Formula  Symmetry  Functional  Density of states N(E) averaged over approximately E<sub>F</sub> ± 0.2 eV [states/eV per atom]  Direction-averaged Drude plasma frequency [eV]  ab-plane unscreened plasma frequency [eV]  ħω_p,c [eV]  Directionally averaged resistivity–mean free path product [10⁻¹⁶ Ω m²]  Basal-plane ρλ [10⁻¹⁶ Ω m²]
ThCr2Si2-type BaRu2As2  I4/mmm  PBE  0.364  2.865  3.094  2.342  27.40  24.66